Simulation summary

A neutral Li vacancy in Cs2LiYI6 (Fm-3m) (40-atom cell) was studied in PBEsol (remark: doubtful), where its cell spin magnetic moment equals 0.432 μ_B and its largest single-site spin moment (m_max) equals 0.032 μ_B.
A neutral H vacancy (1-fold site) in Cs2CaH4 (I4/mmm) (35-atom cell) was studied in r²SCAN, where its cell spin magnetic moment equals 1 μ_B and its largest single-site spin moment (m_max) equals 0.034 μ_B.
Within r²SCAN, Zr substituting for Sc in KNa2ScBr6 (R3) (1 in 4) is found to have a cell spin magnetic moment of 1 μ_B and a largest single-site spin moment (m_max) of 0.707 μ_B.
Within LDA+U, a neutral Te interstitial in Ag2Te3Mo3O16 (C2) (24-atom cell) (remark: doubtful: a missing or small moment may come from starting with too little spin, or none) is found to have a cell spin magnetic moment of 0.000 μ_B and a largest single-site spin moment (m_max) of 0.000 μ_B.
Al at the Ta position (AlTa) in fergusonite yttrium tantalate (No. 15) (1 in every 4 substituted) was studied in AM05, where its cell spin magnetic moment equals 2 μ_B and its largest single-site spin moment (m_max) equals 0.505 μ_B.
Within MN15-L, a neutral vacancy on the P sublattice (VP) (site 1 of 2) in tetragonal Al₄P₂AsSb (No. 82) (calculated in a cell of 40 atoms) is found to have a cell spin magnetic moment of 1 μ_B and a largest single-site spin moment (m_max) of 0.065 μ_B.
Within r2SCAN+D3(BJ), As at the Po position (AsPo) (site 2 of 2) in hexagonal Cs₃PoSe (No. 174) (1 in every 6 substituted) is found to have a cell spin magnetic moment of 1 μ_B and a largest single-site spin moment (m_max) of 0.769 μ_B.
Within LDA+U, Nb at the Sn position (NbSn) in chalcopyrite zinc tin antimonide (1 in every 8 substituted) (remark: doubtful: the moment doesn't fit the electron count, so bands are partly filled on this k-mesh) is found to have a cell spin magnetic moment of 0.751 μ_B and a largest single-site spin moment (m_max) of 0.481 μ_B.
Within r2SCAN+D4, neutral interstitial H (Hᵢ) in tetragonal K₂Na₂SSe (No. 99) (calculated in a cell of 24 atoms) is found to have a cell spin magnetic moment of 1 μ_B and a largest single-site spin moment (m_max) of 0.383 μ_B.
P substituting for O (2-fold site) in In2Ge2O7 (Fd-3m) (1 in 28) was studied in HLE17, where its cell spin magnetic moment equals 1.001 μ_B and its largest single-site spin moment (m_max) equals 0.266 μ_B.
Within PBEsol, Mn substituting for Fe in Cs2RbFeF6 (Fm-3m) (1 in 4) (remark: doubtful: the moment doesn't fit the electron count, so bands are partly filled on this k-mesh) is found to have a cell spin magnetic moment of 18.87 μ_B and a largest single-site spin moment (m_max) of 4.037 μ_B.
Within PBE0-1/3, Na at the Zn position (NaZn) in rock-salt zinc oxide (No. 225) (1 in every 27 substituted) (remark: doubtful) is found to have a cell spin magnetic moment of 1 μ_B.
Lu at the Nb position (LuNb) in monoclinic indium niobate (No. 13) (1 in every 4 substituted) was studied in PBEsol, where its cell spin magnetic moment equals 2 μ_B and its largest single-site spin moment (m_max) equals 0.296 μ_B.
Br at the P position (BrP) in zinc-blende boron phosphide (No. 216) (1 in every 27 substituted) was studied in r²SCAN (remark: doubtful: the moment doesn't fit the electron count, so bands are partly filled on this k-mesh), where its cell spin magnetic moment equals 0.666 μ_B and its largest single-site spin moment (m_max) equals 0.050 μ_B.
Within LAK, a neutral Li-on-Se antisite defect (LiSe) (3-fold site) in monoclinic Cs₂Li₂ThSe₄ (cesium lithium thorium selenide) (No. 12) (calculated in a cell of 27 atoms) is found to have a cell spin magnetic moment of 1 μ_B and a largest single-site spin moment (m_max) of 0.352 μ_B.
A neutral Al-on-As antisite (site 2 of 6) in GaAl6As6Sb (Cm) (42-atom cell) was studied in sX-LDA, where its cell spin magnetic moment equals 2 μ_B and its largest single-site spin moment (m_max) equals 0.229 μ_B.
Nb substituting for V in Ba2VS4 (I4/mmm) (1 in 5) was studied in r²SCAN, where its cell spin magnetic moment equals 4.94 μ_B and its largest single-site spin moment (m_max) equals 1.231 μ_B.
A neutral Mn-on-Se antisite defect (MnSe) in trigonal MnNiSe₂O₈ (No. 164) (calculated in a cell of 36 atoms) was studied in r2SCAN+rVV10 (remark: not the ground state), where its cell spin magnetic moment equals 22 μ_B and its largest single-site spin moment (m_max) equals 4.392 μ_B.
A neutral I vacancy (site 3 of 4) in ZrI4 (C2/c) (40-atom cell) was studied in rVV10, where its cell spin magnetic moment equals 1 μ_B and its largest single-site spin moment (m_max) equals 0.311 μ_B.
Within LDA+U, Ni at the Al position (NiAl) in pseudobrookite-type aluminum titanate (with 25% nickel) is found to have a cell spin magnetic moment of 1 μ_B and a largest single-site spin moment (m_max) of 1.080 μ_B.
A neutral vacancy on the W sublattice (VW) (next to 6 Se) in hexagonal tungsten sulfoselenide (No. 187) (calculated in a cell of 24 atoms) was studied in PBEsol (remark: doubtful: the moment doesn't fit the electron count, so bands are partly filled on this k-mesh), where its cell spin magnetic moment equals 0.681 μ_B and its largest single-site spin moment (m_max) equals 0.074 μ_B.
Within r²SCAN, a neutral I-on-Tl antisite in MoTlOI4 (P1) (28-atom cell) (remark: not the ground state) is found to have a cell spin magnetic moment of 2 μ_B and a largest single-site spin moment (m_max) of 0.653 μ_B.
Within LDA, Co at the Se position (CoSe) (site 2 of 3) in monoclinic zirconium triselenide (No. 11) (1 in every 24 substituted) (remark: doubtful: the moment doesn't fit the electron count, so bands are partly filled on this k-mesh) is found to have a cell spin magnetic moment of 1.996 μ_B and a largest single-site spin moment (m_max) of 1.566 μ_B.
Within r²SCAN, Rb substituting for Ba in Ruddlesden-Popper Ba2ZrO4 (I4/mmm) (1 in 10) is found to have a cell spin magnetic moment of 1 μ_B and a largest single-site spin moment (m_max) of 0.098 μ_B.
Within TASK, a neutral Pt-on-S antisite (next to 3 Mn) in Mn3PtS8 (R-3m) (24-atom cell) is found to have a cell spin magnetic moment of 18 μ_B and a largest single-site spin moment (m_max) of 3.603 μ_B.
A neutral vacancy on the H sublattice (VH) (site 2 of 2) in monoclinic GdH₂O₂Cl (No. 11) (calculated in a cell of 24 atoms) was studied in r²SCAN, where its cell spin magnetic moment equals 29 μ_B and its largest single-site spin moment (m_max) equals 6.946 μ_B.
Within HSE06, Fe at the Ti position (FeTi) (site 2 of 2) in rhombohedral ZrTi₄N₂ (zirconium titanium nitride) (No. 166) (1 in every 16 substituted) is found to have a cell spin magnetic moment of 2.565 μ_B and a largest single-site spin moment (m_max) of 3.280 μ_B.
Lu at the Ca position (LuCa) in hexagonal Na₃Ca₃AlSb₄ (sodium calcium aluminum antimonide) (No. 186) (1 in every 12 substituted) was studied in r²SCAN (remark: doubtful), where its cell spin magnetic moment equals 0.500 μ_B and its largest single-site spin moment (m_max) equals 0.106 μ_B.
As substituting for Te (site 4 of 4) in HgZn7S4Te4 (P3m1) (1 in 12) was studied in r²SCAN (remark: doubtful), where its cell spin magnetic moment equals 0.252 μ_B and its largest single-site spin moment (m_max) equals 0.052 μ_B.
A neutral N vacancy (site 3 of 7) in InGa4Al2N7 (Cm) (42-atom cell) was studied in r²SCAN (remark: doubtful: the moment doesn't fit the electron count, so bands are partly filled on this k-mesh), where its cell spin magnetic moment equals 0.875 μ_B and its largest single-site spin moment (m_max) equals 0.102 μ_B.
A neutral native P interstitial (Pᵢ) in monoclinic In₂Al₃P₂As₃ (No. 5) (calculated in a cell of 30 atoms) was studied in r2SCAN+D4, where its cell spin magnetic moment equals 1 μ_B and its largest single-site spin moment (m_max) equals 0.296 μ_B.
Sb substituting for Si in Co7Si (Fm-3m) (1 in 4) was studied in HSE06 (remark: doubtful), where its cell spin magnetic moment equals 45.87 μ_B.